{"compound": "LaMg2Ni", "space_group": "Cmcm", "system": "r2SCAN structure, axes a < c < b", "method": "HSE06 hybrid DFT", "product ρλ of resistivity and mean free path (constant mean free path, along a) [×10⁻¹⁶ Ω m²]": 13.3, "product ρλ of resistivity and mean free path (constant mean free path, along b) [×10⁻¹⁶ Ω m²]": 36.3, "product ρλ of resistivity and mean free path (constant mean free path, along c) [×10⁻¹⁶ Ω m²]": 21.0, "product ρλ of resistivity and mean free path (constant mean free path, from the conductivity's mean over directions) [×10⁻¹⁶ Ω m²]": 20.0}
{"compound": "isolated system of one neutral helium atom and one neutral lutetium atom", "system": "collision: head-on, energy: CM frame, electronic state: lowest found", "method": "scalar-relativistic MP2", "remark": "not checked against measurements", "distance of closest approach (at 3 eV) [Å]": 1.524, "distance of closest approach (at 10 eV) [Å]": 1.205, "distance of closest approach (at 30 eV) [Å]": 0.928, "distance of closest approach (at 100 eV) [Å]": 0.658, "distance of closest approach (at 300 eV) [Å]": 0.4648, "distance of closest approach (at 1000 eV) [Å]": 0.2937}
{"compound": "MeOH adsorbed on bare Si0.5Ge0.5(100), with buckled dimers (p(2×2))", "system": "undissociated, 0.82 molecules/nm²", "method": "rev-vdW-DF2//r²SCAN+rVV10", "remark": "the same calculation in r2SCAN+rVV10 missed its lab check; one random arrangement of the alloy", "adsorption energy (negative if bound) [eV]": -0.96}
{"compound": "bare TiSi2 (001) substrate (C54 phase)", "system": "surface Ti atom (bonded to 6 Si, and to N of the adsorbate; 0.1 Å below the adsorbate-free surface's top heavy atom) beside adsorbed atomic N, adsorbate coverage of 0.64 per nm²", "method": "RPBE ΔSCF on r²SCAN+rVV10 geometries", "remark": "its lab check passed, but had no case like this; the thin slab distorts; the surface is metastable, as it has a lower form", "core-level Ti 2p3/2 binding-energy shift (relative to the substrate's own line) [eV]": 0.49}
{"compound": "metal-ferroelectric-metal stack of (001)-oriented P4mm BaTiO3 and V(001) electrodes at zero bias", "system": "16 cation planes thick, ending in TiO2 below and BaO above, bcc V strained to fit the film, abrupt single-domain model, polarized away from the top interface", "method": "r²SCAN+rVV10", "remark": "not checked against measurements; the electrode is strained by up to 5.9%; carriers spilled into the film in r2SCAN+rVV10, so barriers and fields reflect a pinned band edge, not the interface", "out-of-plane zero-field polarization of the structure in the film's middle [μC/cm²]": 36.5, "electric displacement field in the film's middle [μC/cm²]": 37.1}
{"compound": "gas-phase dissociation Ru(allyl)2 → Ru(allyl) + allyl", "method": "r²SCAN-D4//ωB97X-D3(BJ)", "remark": "not checked against measurements; a ground state's spin is unsure", "bond dissociation energy at 0 K [eV]": 3.15}
{"compound": "InGaZnO4", "space_group": "P2/m, monoclinic", "system": "P atom occupying an O lattice site, Ga and Zn ordered in rows, charge -1, on the O site with 1 Zn at 1.98 Å and 3 In at 2.15 to 2.17 Å, atom: O with 2 Ga at 1.95 Å and 2 Zn at 2.00 to 2.07 Å, 4.2 Å from the defect", "method": "r2SCAN meta-GGA", "Bader charge of O (ground state) [e]": -1.31, "change in the Bader charge of O (from the perfect crystal) [e]": -0.01}
{"compound": "the gas-phase dissociative electron attachment e⁻ + RhF(NH2) → RhF + NH2⁻", "method": "B2GP-PLYP-D3(BJ)//ωB97X-D3(BJ)", "remark": "not checked against measurements; a ground state's spin is unsure", "thermochemical threshold energy at 0 K [eV]": 2.12}